a learned potential, on slabs that it relaxed and DFT didn't run on Cl1 Li1 Si1 Sr2 (P6₃/mmc, #194) finished: Wulff-averaged surface energy from slabs optimized by a machine learning interatomic potential without DFT relaxation = 0.53 J m-2, relative area of the predominant {hkl} family on the equilibrium crystal shape (ECS), from MLIP-optimized slabs without DFT reoptimization = 41 %, flatness of the equilibrium crystal shape from slabs relaxed with a machine-learning potential rather than DFT = 1.75, Wulff shape elongation (MLIP-relaxed slabs, no DFT relaxation) = 1, sphericity Ψ of the Wulff construction from slabs optimized with a machine-learned interatomic potential and not with DFT = 0.88
a learned potential, on slabs that it relaxed and DFT didn't run on Y-Fe-Sn compound Y₆Fe₁₃Sn (I4/mcm, #140) finished: Wulff-averaged surface energy from slabs optimized by a machine learning interatomic potential without DFT relaxation = 1.62 J m-2, relative area of the predominant {hkl} family on the equilibrium crystal shape (ECS), from MLIP-optimized slabs without DFT reoptimization = 30 %, flatness of the equilibrium crystal shape from slabs relaxed with a machine-learning potential rather than DFT = 1.4, Wulff shape elongation (MLIP-relaxed slabs, no DFT relaxation) = 1, sphericity Ψ of the Wulff construction from slabs optimized with a machine-learned interatomic potential and not with DFT = 0.94
a learned potential, on slabs that it relaxed and DFT didn't run on Cu2 Ge1 Se4 Sr1 (P3₁21, #152), face: (1 0 0) finished: Wulff-averaged surface energy from slabs optimized by a machine learning interatomic potential without DFT relaxation = 0.56 J m-2, relative area of the predominant {hkl} family on the equilibrium crystal shape (ECS), from MLIP-optimized slabs without DFT reoptimization = 43 %, flatness of the equilibrium crystal shape from slabs relaxed with a machine-learning potential rather than DFT = 1.01, Wulff shape elongation (MLIP-relaxed slabs, no DFT relaxation) = 1, sphericity Ψ of the Wulff construction from slabs optimized with a machine-learned interatomic potential and not with DFT = 0.94, A({100})/A_total in the Wulff construction (slabs relaxed by MLIP only, not DFT) = 2 %
a learned potential, on slabs that it relaxed and DFT didn't run on B1 Fe4 Ge2 (I4/mcm, #140) finished: Wulff-averaged surface energy from slabs optimized by a machine learning interatomic potential without DFT relaxation = 1.81 J m-2, relative area of the predominant {hkl} family on the equilibrium crystal shape (ECS), from MLIP-optimized slabs without DFT reoptimization = 43 %, flatness of the equilibrium crystal shape from slabs relaxed with a machine-learning potential rather than DFT = 1, Wulff shape elongation (MLIP-relaxed slabs, no DFT relaxation) = 1.21, sphericity Ψ of the Wulff construction from slabs optimized with a machine-learned interatomic potential and not with DFT = 0.94
a learned potential, on slabs that it relaxed and DFT didn't run on Ti-V compound Ti₄V₅ (I4/mmm, #139), face: (0 0 1) finished: Wulff-averaged surface energy from slabs optimized by a machine learning interatomic potential without DFT relaxation = 2.29 J m-2, relative area of the predominant {hkl} family on the equilibrium crystal shape (ECS), from MLIP-optimized slabs without DFT reoptimization = 15 %, flatness of the equilibrium crystal shape from slabs relaxed with a machine-learning potential rather than DFT = 1, Wulff shape elongation (MLIP-relaxed slabs, no DFT relaxation) = 1.12, sphericity Ψ of the Wulff construction from slabs optimized with a machine-learned interatomic potential and not with DFT = 0.98, A({001})/A_total in the Wulff construction (slabs relaxed by MLIP only, not DFT) = 4 %
a learned potential, on slabs that it relaxed and DFT didn't run on Co2 I1 La2 Si2 (I4/mmm, #139) finished: Wulff-averaged surface energy from slabs optimized by a machine learning interatomic potential without DFT relaxation = 0.54 J m-2, relative area of the predominant {hkl} family on the equilibrium crystal shape (ECS), from MLIP-optimized slabs without DFT reoptimization = 69 %, flatness of the equilibrium crystal shape from slabs relaxed with a machine-learning potential rather than DFT = 4.73, Wulff shape elongation (MLIP-relaxed slabs, no DFT relaxation) = 1, sphericity Ψ of the Wulff construction from slabs optimized with a machine-learned interatomic potential and not with DFT = 0.64
a learned potential, on slabs that it relaxed and DFT didn't run on Li7Ho2Ir4B6 (P4/mbm), face: (0 0 1) finished: Wulff-averaged surface energy from slabs optimized by a machine learning interatomic potential without DFT relaxation = 1.18 J m-2, relative area of the predominant {hkl} family on the equilibrium crystal shape (ECS), from MLIP-optimized slabs without DFT reoptimization = 35 %, flatness of the equilibrium crystal shape from slabs relaxed with a machine-learning potential rather than DFT = 1, Wulff shape elongation (MLIP-relaxed slabs, no DFT relaxation) = 1.09, sphericity Ψ of the Wulff construction from slabs optimized with a machine-learned interatomic potential and not with DFT = 0.94, A({001})/A_total in the Wulff construction (slabs relaxed by MLIP only, not DFT) = 0.00 %
a learned potential, on slabs that it relaxed and DFT didn't run on CaNi₃O₇ (calcium nickel oxide) (R3̄, #148) finished: Wulff-averaged surface energy from slabs optimized by a machine learning interatomic potential without DFT relaxation = 1.08 J m-2, relative area of the predominant {hkl} family on the equilibrium crystal shape (ECS), from MLIP-optimized slabs without DFT reoptimization = 35 %, flatness of the equilibrium crystal shape from slabs relaxed with a machine-learning potential rather than DFT = 1.9, Wulff shape elongation (MLIP-relaxed slabs, no DFT relaxation) = 1, sphericity Ψ of the Wulff construction from slabs optimized with a machine-learned interatomic potential and not with DFT = 0.89
a learned potential, on slabs that it relaxed and DFT didn't run on Cr₂ZrTe₄ (chromium zirconium telluride) (P2₁/m, #11) finished: Wulff-averaged surface energy from slabs optimized by a machine learning interatomic potential without DFT relaxation = 0.63 J m-2, relative area of the predominant {hkl} family on the equilibrium crystal shape (ECS), from MLIP-optimized slabs without DFT reoptimization = 34 %, flatness of the equilibrium crystal shape from slabs relaxed with a machine-learning potential rather than DFT = 1.32, Wulff shape elongation (MLIP-relaxed slabs, no DFT relaxation) = 1.07, sphericity Ψ of the Wulff construction from slabs optimized with a machine-learned interatomic potential and not with DFT = 0.88
a learned potential, on slabs that it relaxed and DFT didn't run on Br2 C12 Pr1 (Immm, #71) finished: Wulff-averaged surface energy from slabs optimized by a machine learning interatomic potential without DFT relaxation = 0.33 J m-2, relative area of the predominant {hkl} family on the equilibrium crystal shape (ECS), from MLIP-optimized slabs without DFT reoptimization = 85 %, flatness of the equilibrium crystal shape from slabs relaxed with a machine-learning potential rather than DFT = 17.16, Wulff shape elongation (MLIP-relaxed slabs, no DFT relaxation) = 1.01, sphericity Ψ of the Wulff construction from slabs optimized with a machine-learned interatomic potential and not with DFT = 0.33
a learned potential, on slabs that it relaxed and DFT didn't run on Cd1 Ge1 In2 P4 (I4̄2m, #121) finished: Wulff-averaged surface energy from slabs optimized by a machine learning interatomic potential without DFT relaxation = 0.91 J m-2, relative area of the predominant {hkl} family on the equilibrium crystal shape (ECS), from MLIP-optimized slabs without DFT reoptimization = 44 %, flatness of the equilibrium crystal shape from slabs relaxed with a machine-learning potential rather than DFT = 1, Wulff shape elongation (MLIP-relaxed slabs, no DFT relaxation) = 1, sphericity Ψ of the Wulff construction from slabs optimized with a machine-learned interatomic potential and not with DFT = 0.95
a learned potential, on slabs that it relaxed and DFT didn't run on RbRuF₄ (rubidium ruthenium fluoride) (Amm2, #38) finished: Wulff-averaged surface energy from slabs optimized by a machine learning interatomic potential without DFT relaxation = 0.46 J m-2, relative area of the predominant {hkl} family on the equilibrium crystal shape (ECS), from MLIP-optimized slabs without DFT reoptimization = 29 %, flatness of the equilibrium crystal shape from slabs relaxed with a machine-learning potential rather than DFT = 1.02, Wulff shape elongation (MLIP-relaxed slabs, no DFT relaxation) = 1.11, sphericity Ψ of the Wulff construction from slabs optimized with a machine-learned interatomic potential and not with DFT = 0.95
a learned potential, on slabs that it relaxed and DFT didn't run on As1 Mo3 Na3 Sb2 (P2₁/m, #11) finished: Wulff-averaged surface energy from slabs optimized by a machine learning interatomic potential without DFT relaxation = 0.58 J m-2, relative area of the predominant {hkl} family on the equilibrium crystal shape (ECS), from MLIP-optimized slabs without DFT reoptimization = 36 %, flatness of the equilibrium crystal shape from slabs relaxed with a machine-learning potential rather than DFT = 1.23, Wulff shape elongation (MLIP-relaxed slabs, no DFT relaxation) = 2.05, sphericity Ψ of the Wulff construction from slabs optimized with a machine-learned interatomic potential and not with DFT = 0.83
a learned potential, on slabs that it relaxed and DFT didn't run on Ti-W compound Ti₃W (Fm3̄m, #225), face: (1 0 0) finished: Wulff-averaged surface energy from slabs optimized by a machine learning interatomic potential without DFT relaxation = 2.40 J m-2, relative area of the predominant {hkl} family on the equilibrium crystal shape (ECS), from MLIP-optimized slabs without DFT reoptimization = 23 %, flatness of the equilibrium crystal shape from slabs relaxed with a machine-learning potential rather than DFT = 1, Wulff shape elongation (MLIP-relaxed slabs, no DFT relaxation) = 1, sphericity Ψ of the Wulff construction from slabs optimized with a machine-learned interatomic potential and not with DFT = 0.99, A({100})/A_total in the Wulff construction (slabs relaxed by MLIP only, not DFT) = 13 %
a learned potential, on slabs that it relaxed and DFT didn't run on Cs1 Nb14 P7 S14 (P6̄, #174) finished: Wulff-averaged surface energy from slabs optimized by a machine learning interatomic potential without DFT relaxation = 0.34 J m-2, relative area of the predominant {hkl} family on the equilibrium crystal shape (ECS), from MLIP-optimized slabs without DFT reoptimization = 80 %, flatness of the equilibrium crystal shape from slabs relaxed with a machine-learning potential rather than DFT = 8.6, Wulff shape elongation (MLIP-relaxed slabs, no DFT relaxation) = 1, sphericity Ψ of the Wulff construction from slabs optimized with a machine-learned interatomic potential and not with DFT = 0.49
a learned potential, on slabs that it relaxed and DFT didn't run on Sc₂Fe₂I (scandium iron iodide) (P6₃/mmc, #194), face: (0 0 1) finished: Wulff-averaged surface energy from slabs optimized by a machine learning interatomic potential without DFT relaxation = 0.81 J m-2, relative area of the predominant {hkl} family on the equilibrium crystal shape (ECS), from MLIP-optimized slabs without DFT reoptimization = 58 %, flatness of the equilibrium crystal shape from slabs relaxed with a machine-learning potential rather than DFT = 2.92, Wulff shape elongation (MLIP-relaxed slabs, no DFT relaxation) = 1, sphericity Ψ of the Wulff construction from slabs optimized with a machine-learned interatomic potential and not with DFT = 0.77, A({001})/A_total in the Wulff construction (slabs relaxed by MLIP only, not DFT) = 58 %
a learned potential, on slabs that it relaxed and DFT didn't run on K2TlIn9Ga6O24 (C2/m) finished: Wulff-averaged surface energy from slabs optimized by a machine learning interatomic potential without DFT relaxation = 0.76 J m-2, relative area of the predominant {hkl} family on the equilibrium crystal shape (ECS), from MLIP-optimized slabs without DFT reoptimization = 60 %, flatness of the equilibrium crystal shape from slabs relaxed with a machine-learning potential rather than DFT = 2.73, Wulff shape elongation (MLIP-relaxed slabs, no DFT relaxation) = 1.01, sphericity Ψ of the Wulff construction from slabs optimized with a machine-learned interatomic potential and not with DFT = 0.74
a learned potential, on slabs that it relaxed and DFT didn't run on As3 Bi1 O9 (P3̄m1, #164), face: (0 0 1) finished: Wulff-averaged surface energy from slabs optimized by a machine learning interatomic potential without DFT relaxation = 0.63 J m-2, relative area of the predominant {hkl} family on the equilibrium crystal shape (ECS), from MLIP-optimized slabs without DFT reoptimization = 42 %, flatness of the equilibrium crystal shape from slabs relaxed with a machine-learning potential rather than DFT = 1.47, Wulff shape elongation (MLIP-relaxed slabs, no DFT relaxation) = 1, sphericity Ψ of the Wulff construction from slabs optimized with a machine-learned interatomic potential and not with DFT = 0.91, A({001})/A_total in the Wulff construction (slabs relaxed by MLIP only, not DFT) = 4 %
a learned potential, on slabs that it relaxed and DFT didn't run on Y₂Ni₂O₇ (yttrium nickel oxide) (Fd3̄m, #227) finished: Wulff-averaged surface energy from slabs optimized by a machine learning interatomic potential without DFT relaxation = 1.59 J m-2, relative area of the predominant {hkl} family on the equilibrium crystal shape (ECS), from MLIP-optimized slabs without DFT reoptimization = 38 %, flatness of the equilibrium crystal shape from slabs relaxed with a machine-learning potential rather than DFT = 1, Wulff shape elongation (MLIP-relaxed slabs, no DFT relaxation) = 1, sphericity Ψ of the Wulff construction from slabs optimized with a machine-learned interatomic potential and not with DFT = 0.95
a learned potential, on slabs that it relaxed and DFT didn't run on Ag5 Al3 I2 Se6 (I4̄3m, #217) finished: Wulff-averaged surface energy from slabs optimized by a machine learning interatomic potential without DFT relaxation = 0.50 J m-2, relative area of the predominant {hkl} family on the equilibrium crystal shape (ECS), from MLIP-optimized slabs without DFT reoptimization = 84 %, flatness of the equilibrium crystal shape from slabs relaxed with a machine-learning potential rather than DFT = 1, Wulff shape elongation (MLIP-relaxed slabs, no DFT relaxation) = 1, sphericity Ψ of the Wulff construction from slabs optimized with a machine-learned interatomic potential and not with DFT = 0.93
a learned potential, on slabs that it relaxed and DFT didn't run on ZnSnP2 (P-4m2) finished: Wulff-averaged surface energy from slabs optimized by a machine learning interatomic potential without DFT relaxation = 0.99 J m-2, relative area of the predominant {hkl} family on the equilibrium crystal shape (ECS), from MLIP-optimized slabs without DFT reoptimization = 32 %, flatness of the equilibrium crystal shape from slabs relaxed with a machine-learning potential rather than DFT = 1.15, Wulff shape elongation (MLIP-relaxed slabs, no DFT relaxation) = 1, sphericity Ψ of the Wulff construction from slabs optimized with a machine-learned interatomic potential and not with DFT = 0.96
a learned potential, on slabs that it relaxed and DFT didn't run on NaMn4B4 (P42/n) finished: Wulff-averaged surface energy from slabs optimized by a machine learning interatomic potential without DFT relaxation = 2.00 J m-2, relative area of the predominant {hkl} family on the equilibrium crystal shape (ECS), from MLIP-optimized slabs without DFT reoptimization = 28 %, flatness of the equilibrium crystal shape from slabs relaxed with a machine-learning potential rather than DFT = 1, Wulff shape elongation (MLIP-relaxed slabs, no DFT relaxation) = 1.42, sphericity Ψ of the Wulff construction from slabs optimized with a machine-learned interatomic potential and not with DFT = 0.94
a learned potential, on slabs that it relaxed and DFT didn't run on Nb3SbSe6 (P6322) finished: Wulff-averaged surface energy from slabs optimized by a machine learning interatomic potential without DFT relaxation = 0.61 J m-2, relative area of the predominant {hkl} family on the equilibrium crystal shape (ECS), from MLIP-optimized slabs without DFT reoptimization = 51 %, flatness of the equilibrium crystal shape from slabs relaxed with a machine-learning potential rather than DFT = 2.49, Wulff shape elongation (MLIP-relaxed slabs, no DFT relaxation) = 1, sphericity Ψ of the Wulff construction from slabs optimized with a machine-learned interatomic potential and not with DFT = 0.80
a learned potential, on slabs that it relaxed and DFT didn't run on KGaS₂ (potassium gallium sulfide) (I4̄2d, #122), face: (0 0 1) finished: Wulff-averaged surface energy from slabs optimized by a machine learning interatomic potential without DFT relaxation = 0.51 J m-2, relative area of the predominant {hkl} family on the equilibrium crystal shape (ECS), from MLIP-optimized slabs without DFT reoptimization = 46 %, flatness of the equilibrium crystal shape from slabs relaxed with a machine-learning potential rather than DFT = 1, Wulff shape elongation (MLIP-relaxed slabs, no DFT relaxation) = 1.19, sphericity Ψ of the Wulff construction from slabs optimized with a machine-learned interatomic potential and not with DFT = 0.92, A({001})/A_total in the Wulff construction (slabs relaxed by MLIP only, not DFT) = 2 %
a learned potential, on slabs that it relaxed and DFT didn't run on CsCl-type RuAl finished: Wulff-averaged surface energy from slabs optimized by a machine learning interatomic potential without DFT relaxation = 2.83 J m-2, relative area of the predominant {hkl} family on the equilibrium crystal shape (ECS), from MLIP-optimized slabs without DFT reoptimization = 63 %, flatness of the equilibrium crystal shape from slabs relaxed with a machine-learning potential rather than DFT = 1, Wulff shape elongation (MLIP-relaxed slabs, no DFT relaxation) = 1, sphericity Ψ of the Wulff construction from slabs optimized with a machine-learned interatomic potential and not with DFT = 0.96
a learned potential, on slabs that it relaxed and DFT didn't run on Ta-Ru compound Ta₃Ru (Fm3̄m, #225) finished: Wulff-averaged surface energy from slabs optimized by a machine learning interatomic potential without DFT relaxation = 3.19 J m-2, relative area of the predominant {hkl} family on the equilibrium crystal shape (ECS), from MLIP-optimized slabs without DFT reoptimization = 63 %, flatness of the equilibrium crystal shape from slabs relaxed with a machine-learning potential rather than DFT = 1, Wulff shape elongation (MLIP-relaxed slabs, no DFT relaxation) = 1, sphericity Ψ of the Wulff construction from slabs optimized with a machine-learned interatomic potential and not with DFT = 0.96
a learned potential, on slabs that it relaxed and DFT didn't run on CsPtCuC₄ (cesium platinum copper carbide) (Cmme, #67) finished: Wulff-averaged surface energy from slabs optimized by a machine learning interatomic potential without DFT relaxation = 0.55 J m-2, relative area of the predominant {hkl} family on the equilibrium crystal shape (ECS), from MLIP-optimized slabs without DFT reoptimization = 77 %, flatness of the equilibrium crystal shape from slabs relaxed with a machine-learning potential rather than DFT = 6.99, Wulff shape elongation (MLIP-relaxed slabs, no DFT relaxation) = 1.02, sphericity Ψ of the Wulff construction from slabs optimized with a machine-learned interatomic potential and not with DFT = 0.54
a learned potential, on slabs that it relaxed and DFT didn't run on C14 Cs2 Ni3 Te4 (P6/m, #175) finished: Wulff-averaged surface energy from slabs optimized by a machine learning interatomic potential without DFT relaxation = 0.37 J m-2, relative area of the predominant {hkl} family on the equilibrium crystal shape (ECS), from MLIP-optimized slabs without DFT reoptimization = 86 %, flatness of the equilibrium crystal shape from slabs relaxed with a machine-learning potential rather than DFT = 12.62, Wulff shape elongation (MLIP-relaxed slabs, no DFT relaxation) = 1, sphericity Ψ of the Wulff construction from slabs optimized with a machine-learned interatomic potential and not with DFT = 0.39
a learned potential, on slabs that it relaxed and DFT didn't run on Ag2CdGeO4 (I-42m), face: (0 0 1) finished: Wulff-averaged surface energy from slabs optimized by a machine learning interatomic potential without DFT relaxation = 0.72 J m-2, relative area of the predominant {hkl} family on the equilibrium crystal shape (ECS), from MLIP-optimized slabs without DFT reoptimization = 46 %, flatness of the equilibrium crystal shape from slabs relaxed with a machine-learning potential rather than DFT = 1, Wulff shape elongation (MLIP-relaxed slabs, no DFT relaxation) = 1.31, sphericity Ψ of the Wulff construction from slabs optimized with a machine-learned interatomic potential and not with DFT = 0.88, A({001})/A_total in the Wulff construction (slabs relaxed by MLIP only, not DFT) = 9 %
a learned potential, on slabs that it relaxed and DFT didn't run on Ta8CoSiSb4H2 (I422), face: (0 0 1) finished: Wulff-averaged surface energy from slabs optimized by a machine learning interatomic potential without DFT relaxation = 1.30 J m-2, relative area of the predominant {hkl} family on the equilibrium crystal shape (ECS), from MLIP-optimized slabs without DFT reoptimization = 35 %, flatness of the equilibrium crystal shape from slabs relaxed with a machine-learning potential rather than DFT = 1.27, Wulff shape elongation (MLIP-relaxed slabs, no DFT relaxation) = 1, sphericity Ψ of the Wulff construction from slabs optimized with a machine-learned interatomic potential and not with DFT = 0.94, A({001})/A_total in the Wulff construction (slabs relaxed by MLIP only, not DFT) = 27 %
a learned potential, on slabs that it relaxed and DFT didn't run on O7 Sb2 Sr2 (Fd3̄m, #227) finished: Wulff-averaged surface energy from slabs optimized by a machine learning interatomic potential without DFT relaxation = 1.47 J m-2, relative area of the predominant {hkl} family on the equilibrium crystal shape (ECS), from MLIP-optimized slabs without DFT reoptimization = 62 %, flatness of the equilibrium crystal shape from slabs relaxed with a machine-learning potential rather than DFT = 1, Wulff shape elongation (MLIP-relaxed slabs, no DFT relaxation) = 1, sphericity Ψ of the Wulff construction from slabs optimized with a machine-learned interatomic potential and not with DFT = 0.98
a learned potential, on slabs that it relaxed and DFT didn't run on Na3LiSi3B9 (R-3m) finished: Wulff-averaged surface energy from slabs optimized by a machine learning interatomic potential without DFT relaxation = 0.76 J m-2, relative area of the predominant {hkl} family on the equilibrium crystal shape (ECS), from MLIP-optimized slabs without DFT reoptimization = 70 %, flatness of the equilibrium crystal shape from slabs relaxed with a machine-learning potential rather than DFT = 4.36, Wulff shape elongation (MLIP-relaxed slabs, no DFT relaxation) = 1, sphericity Ψ of the Wulff construction from slabs optimized with a machine-learned interatomic potential and not with DFT = 0.64